DFT results

[rev-vdW-DF2] reaction CH₃C(CH)(O)O* + O* → CH₃C(C)(O)O* + OH* on the Ir(100) surface (remark: this method missed its lab check): activation energy relative to the separately adsorbed reactants = 0.74 eV
[optB88-vdW//rev-vdW-DF2] surface reaction RuCl₂(ads) + H(ads) → RuCl(ads) + HCl(ads) on Al/Ru-terminated RuAl(110) (remark: the same calculation in rev-vdW-DF2 missed its lab check; the barrier may be too low, as DFT didn't follow the whole path; the saddle is mainly another motion than the bond's breaking): activation energy relative to the separately adsorbed reactants = 2.02 eV
[RPBE//rev-vdW-DF2] reaction ZrCpCl3* + SiCl3* → ZrCpCl2* + SiCl4* on Si-terminated ZrSi2(021) (axes c < a < b) (remark: only an estimate, as no saddle converged; further bonds break past the saddle): activation energy relative to the separately adsorbed reactants = 1.04 eV
[RPBE//rev-vdW-DF2] the reaction MoF6* + Al* → MoF5* + AlF* on Mo(110) precovered with 14.3 Al per nm², 1.12 nm² cell (remark: an adsorbed state may be short-lived; the path may rise further; only an estimate, as no saddle converged): activation energy relative to the separately adsorbed reactants = 0.53 eV